ZnO, Li–Ga defect pair ($\mathrm{Li_{Zn}}$–$\mathrm{Ga_{Zn}}$), charge 0, atom: Li with 4 O at 1.95 to 2.06 Å, part of the defect; PBEsol ΔSCF on r2SCAN geometries (remark: such values missed their lab check, which had only other elements); ΔE$_B$(Li 1s) relative to Li_Zn (q = -1): 0.51 eV